Calculations on a shorted capacitor of polar (Pca21) HfO2 (001) between Si-ended WSi2(001) electrodes (8 cation planes thick, tetragonal WSi2 strained to fit the film, abrupt single-domain model, polarization counted from cubic fluorite, polarized from bottom to top, with one O moved from the film's outermost layer into the electrode at the bottom interface, one per 52 Å², neutral cell) with r2SCAN+rVV10 (remark: not checked against measurements) yield a Bader electron transfer from the defect to the bottom electrode atoms of -0.37, a net electrons gained by the top electrode's host atoms from the defect (QTAIM) of 0.05, a QTAIM charge of the moved O of -1.59 e and a depth of the moved O beyond the electrode's first metal plane of 2.18 Å.
Calculations on a short-circuited CoAl(110)/ZrO2(001)/CoAl(110) capacitor with a ferroelectric Pca2_1 film (8 cation planes thick, CsCl-type CoAl strained to fit the film, abrupt single-domain model, polarization counted from cubic fluorite, polarized from bottom to top, with one O moved from the film's outermost layer into the electrode at the top interface, one per 80 Å², neutral cell) with r2SCAN+rVV10 (remark: not checked against measurements; the electrode is strained by up to 6.5%) yield a Bader electron transfer from the defect to the bottom electrode atoms of 0.07, a net electrons gained by the top electrode's host atoms from the defect (QTAIM) of -0.77, a QTAIM charge of the moved O of -1.65 e and a depth of the moved O beyond the electrode's first metal plane of 0.88 Å.